DFT results

BaSrPtZn (R3m), K substituting for Sr, 1 in 7 / AM05 / electronic density of states near the Fermi level (within about 0.4 eV): 0.572 states/eV per atom
Ti-Ir-Ga compound Ti5IrGa2 (I4/mmm, #139), gallium-site aluminum (Al_Ga), 12.5% Al / DFT (r2SCAN) / electronic density of states near the Fermi level (within about 0.4 eV): 0.774 states/eV per atom
MnCo5Ge3 (manganese cobalt germanide) (P6_3/mcm, #193) / BEEF-vdW (remark: not the ground state) / electronic density of states near the Fermi level (within about 0.4 eV): 1.080 states/eV per atom / electron spin polarization in an energy window around E_F: -30.14 % / maximum local spin moment: 2.659 μB
Hf3Zr3C4N2 (P-3m1, #164), neutral carbon-on-nitrogen antisite (C_N), 36-atom cell / HSEsol / electronic density of states near the Fermi level (within about 0.4 eV): 0.140 states/eV per atom
InB4Sb5 (Cm), Al substituting for B (site 2 of 2), 1 in 12 / DFT (r2SCAN) / electronic density of states near the Fermi level (within about 0.4 eV): 0.079 states/eV per atom
Sc-Cu-Ga compound Sc3Cu6Ga5 (C2/m, #12), neutral scandium self-interstitial (Sc_i), 28-atom cell / DFT-PBEsol / electronic density of states near the Fermi level (within about 0.4 eV): 0.454 states/eV per atom
CaMnFeSi2 (calcium manganese iron silicide) (I-4m2, #119), silicon-site germanium (Ge_Si), 25% Ge / DFT (LDA) / electronic density of states near the Fermi level (within about 0.4 eV): 0.671 states/eV per atom / electron spin polarization in an energy window around E_F: -27.66 % / total spin magnetic moment of the cell: 6.451 μB / maximum local spin moment: 1.998 μB
Ir-In compound IrIn3 (Cmcm, #63) / DFT (r2SCAN) / electronic density of states near the Fermi level (within about 0.4 eV): 0.367 states/eV per atom